{"compound": "RbTaCl6", "space_group": "No. 216", "system": "temperature: 600, doping: 21", "method": "r2SCAN", "conductivity mass for n-type doping of 10²¹ cm⁻³ at 600 K [mₑ]": 3.85, "Fermi surface complexity factor at an electron concentration of 10²¹ cm⁻³ and 600 K": 1.1, "n-type PF_max (best axis, 600 K, τ = 10 fs) [μW/(cm K²)]": 24.4, "inertial (conductivity) effective mass at 10²¹ holes/cm³ and 600 K [mₑ]": 2.75, "complexity factor Nv*K* for p-type doping of 10²¹ carriers/cm³ at 600 K": 2.2, "best-axis power factor S²σ at optimal hole doping at 600 K for a relaxation time of 10 fs [μW/(cm K²)]": 39.2}